Calculated properties

We ran DFT-PBEsol on the LaCu2(11-20) surface (P6/mmm) (6.4 Å thick film) and found that its surface energy is 1.32 J/m². When the W3GeSi5(010) surface (Fmm2) (6.9 Å thick film) is calculated with DFT-PBE, the surface energy is 2.30 J/m².